First-principles data

Task: estimate the dielectric-dependent PBE0 result for a BaSiO3/Si stack (remark: a learned potential made the glass; this method failed its lab check).
Answer: calculated dielectric film band gap (Eg) 6.904 eV

Task: estimate the r2SCAN result for the HfO2–largely disordered Al3Y interface, with 7 interfacial O atoms per nm² (remark: a learned potential made the glass; this method failed its lab check).
Answer: Φm,eff 3.351 eV

Q: What does HSE06 + spin-orbit coupling give for the interface of In0.125Ga0.875As0.625P0.375 with GaAs, (001) orientation, at the in-plane lattice constant of In0.4375Ga0.5625P?
A: The CBO (GaAs relative to In0.125Ga0.875As0.625P0.375) is -0.058 eV, the VBO (In0.125Ga0.875As0.625P0.375 relative to GaAs) is -0.153 eV, the calculated band gap of In0.125Ga0.875As0.625P0.375 is 1.531 eV and the calculated band gap of GaAs is 1.321 eV.

Q: What does r2SCAN+rVV10 with HSE06 band edges give for Mo(110) on BeAl2O4(100) (olivine structure)?
A: The Schottky barrier height for electrons is 4.30 eV.

Task: estimate the r2SCAN with HSE06 band edges result for the ZnO(000-1)–PdCu3 interface (remark: this method failed its lab check).
Answer: Schottky barrier height for electrons 0.39 eV and Schottky barrier height for holes 2.11 eV

Task: estimate the r2SCAN+rVV10 with HSE06 band edges result for P42/mnm FeF2(001) on F-43m TbNiSb(100) (remark: 4f levels left out).
Answer: VBO (FeF2 relative to TbNiSb) -1.88 eV and CBO (FeF2 relative to TbNiSb) 1.38 eV

Task: estimate the r2SCAN result for Se in place of Si at the interface of TiSi(101) on Si(001) (1.69×10¹⁴ per cm²) (remark: a nearly equal site gives another shift; an idealized interface; this method failed its lab check).
Answer: E(Si site, 2nd TiSi atomic layer) − E(main interface site) 0.20 eV and energy at the Si site in bulk TiSi relative to the main interface site 0.61 eV

Task: estimate the r2SCAN+rVV10 result for the F-43m NbFeSb(110)/I4/mmm Dy2O2Te(103) interface.
Answer: interfacial work of separation 1.33 J/m^2, shortest interatomic distance across the interface 2.08 Å and interfacial dipole 0.73 eV

Q: What does r2SCAN+rVV10 give for P63/mmc Tm(0001) on P-3m1 SnS2(0001) (remark: this method failed a lab check: work of separation)?
A: The interfacial work of separation is 4.42 J/m^2.

Q: What does r2SCAN+rVV10 with HSE06 band edges give for P63/mmc MgMoN2(10-12) on I4/mmm K2MgH4(001)?
A: The VBO (MgMoN2 relative to K2MgH4) is 0.57 eV and the CBO (MgMoN2 relative to K2MgH4) is -2.75 eV.

Task: estimate the r2SCAN+rVV10 result for I4/mcm W5Si3(101) on Cmcm TaB(010).
Answer: interfacial work of separation 6.40 J/m^2, shortest interatomic distance across the interface 2.33 Å and contact potential difference Φ(W5Si3) − Φ(TaB) -0.08 eV

Task: estimate the r2SCAN result for the GaAs(001)–VAu2 interface.
Answer: areal energy density of the interface 0.78 J/m^2